Calculated properties

At the PBEsol level, the band of the bend of CH bonded to two C and Rh (the 2nd highest in wavenumber of 6 such; one mode per cell) at the reacting site before the step C5H5* + H* → CpH (earlier: CpH dissociates at a bond to H) on bare Rh(111) (1.0 nm² cell) (remark: such values missed their lab check in r2SCAN+rVV10) shows a wave number (harmonic) of 1198 1/cm.
At the r²SCAN+rVV10 level, the band of the O-H stretch of hydrogen-bonded OH bonded to Al and Si (one mode per cell) at the reacting site after the step Al-O-H* + Hf(NMe2)4 → Al-O-Hf(NMe2)3* + HNMe2 (earlier: AlMe3 monomer binds at O-H and loses Me as CH4, then H2O replaces the grafted group's Me with OH, releasing CH4 (twice)) on (101) surface of α-cristobalite SiO2 with 4.9 Q³ silanols/nm² (1.6 nm² cell) (remark: such values missed their lab check in r2SCAN+rVV10; the product may have lower forms) shows a wave number (harmonic) of 3363 1/cm and a harmonic vibrational frequency upon H-to-D isotopic substitution of 2451 1/cm.